Q: What does PBE0@PBE give for the (110) surface plane of ordered Hf₀.₅Zr₀.₅O₂ (space group I4₁/a) (5.4 Å thick layer)?
A: The E_vac − E_CBM is 1.33 eV.

Q: What does r2SCAN+D3(BJ) give for the (100) surface plane of ReGe₂ (space group C2/m) (8.0 Å thick layer) (remark: doubtful: it includes the strain energy of another functional's geometry)?
A: The surface formation energy is 2.01 J/m^2.

Task: estimate the LDA result for an isolated sheet of WMoS₂Se₂ (space group Pm) (2 ML) (remark: doubtful).
Answer: IP 4.70 eV

Q: What does PBE+D3(BJ) give for a sheet of InGaSe2 (space group P3m1) (1 layer) (remark: doubtful)?
A: The IP is 5.84 eV.

Task: estimate the PBEsol result for Mn₂Fe₂Co₁₀NiPd (space group I4/mmm).
Answer: total magnetic moment per atom 1.34 μB/atom

Task: estimate the PBEsol result for NbZrZn₂ (space group Cmm2).
Answer: calculated E_gap 0.00 eV

Task: estimate the PBE+D3(BJ) result for an isolated sheet of NbSTe (space group R3m) (3 ML).
Answer: average nearest-neighbour interatomic distance 2.574 Å, vertical distance between the top and bottom atoms 15.95 Å and mean interlayer distance 6.282 Å

In the lab, MgSiN2 (Pna21) shows a band gap of 5.6 eV (X-ray emission and absorption).
Task: estimate the PBE result for chalcopyrite MgSiN₂.
Answer: calculated E_gap 3.50 eV

Task: estimate the PBE result for TiBiRu₂O₆ (space group R3).
Answer: DOS near EF (about ±0.4 eV) 0.468 states/eV per atom

Q: What does PBEsol give for ordered Si₀.₅Ge₂.₅N₄ (space group R3̄m)?
A: The volume is 9.8 Å^3/atom.

Q: What does PBE give for the (110) surface plane of CuSn₄ (space group Ccce) (5.7 Å thick layer)?
A: The average nearest-neighbour interatomic distance is 2.719 Å, the vertical distance between the film's topmost and bottommost nuclei is 4.575 Å and the shortest nearest-neighbor distance is 2.697 Å.

Task: estimate the MACE-MPA-0 (machine-learned potential) result for TaP₄ (space group C2/c).
Answer: G_VRH 52.02 GPa and VRH Young's modulus 136.1 GPa

Q: What does HSE06 give for the (11-20) surface of MgGeN2 (space group P3m1) (4.8 Å film)?
A: The E_vac − E_CBM is 4.02 eV.

Task: estimate the LDA result for the (100) surface plane of costibite CoSbS (9.0 Å thick layer).
Answer: DOS near EF (about ±0.2 eV) 0.705 states/eV per atom

Q: What does PBEsol+SOC give for the (100) surface plane of LaPd₂Ge₂ (space group I4/mmm) (4.4 Å thick layer)?
A: The WF is 4.08 eV.

Q: What does WC give for LiYNCl (space group R3m)?
A: The calculated E_gap is 3.42 eV.

Q: What does HSE06@PBE give for the (100) surface plane of ordered Sn₀.₅Si₀.₅O₂ (space group Pmn2₁) (5.9 Å thick layer)?
A: The E_vac − E_CBM is 5.81 eV.

Q: What does r2SCAN give for neutral argon in an interstitial position (Arᵢ) in WZ InAs (supercell size: 36 atoms, chemical potential limit: As-rich)?
A: The formation energy E_f is 2.43 eV.

Task: estimate the HSE06@PBE result for the (001) surface plane of LiGaO₂ (space group P4₁2₁2) (8.0 Å thick layer).
Answer: E_vac − E_CBM 3.33 eV

Task: estimate the rev-vdW-DF2 result for a sheet of SnCuO2 (space group Cm) (1 layer).
Answer: WF 4.65 eV

Task: estimate the r2SCAN result for boron on the silicon site (B_{Si}) (next to 2 Ge and 2 Si) in Si₂CGe (space group Pmm2) (1 of 16 replaced).
Answer: a 3.383 Å, lattice constant b 3.517 Å, cell length c 5.052 Å, ⟨dNN⟩ (dopant site, 4-fold coordination) 2.038 Å and volume change per atom -3.192 %

Task: estimate the PBE+D3(BJ) result for Si3GeC2O4 (space group C2).
Answer: direction-averaged optical dielectric constant 4.090 and long-wavelength refractive index n∞ averaged over polarisation directions 2.022

Q: What does PBEsol give for a (100) film of InAl6 (about 14 Å thick ({221} on the underlying cubic axes), with Sn for the outermost Al)?
A: The WF is 4.09 eV.

Task: estimate the PBE+D3(BJ) result for an isolated sheet of ordered Hf₀.₇₅Ti₀.₂₅Se₂ (space group C2/m) (2 ML).
Answer: vertical distance between the top and bottom atoms 9.298 Å and mean interlayer distance 6.066 Å